optB88-vdW run on Sn3O4 (space group P21/c), Si substituting for Sn (3-fold site), 1 in 12 (remark: doubtful: it includes the strain energy of another functional's geometry) finished: energy of substitution = -0.56 eV
OFR2 run on Hf5TiCo4Li6 (space group Amm2) finished: D(E) averaged from about 0.4 eV below to about 0.4 eV above E_F = 0.734 states/eV per atom
DFT-PBEsol run on ordered FeGa0.25Al0.75 (space group Pmmm, #47), Mn_Fe defect (next to 6 Al and 2 Ga), sublattice concentration 1/16 finished: unit-cell parameter a = 2.856 Å, cell length b = 4.030 Å, unit-cell parameter c = 8.061 Å, mean dopant–neighbour distance over the 8 closest atoms = 2.525 Å, change in average atomic volume = 0.530 %
rev-vdW-DF2 run on Mn2PtNi9 (space group Cmmm, #65), neutral Pt_Ni defect (site 4 of 4), 24-atom simulation cell, with respect to the elemental phases (remark: doubtful: it includes the strain energy of another functional's geometry) finished: defect formation enthalpy ΔH_f = -0.12 eV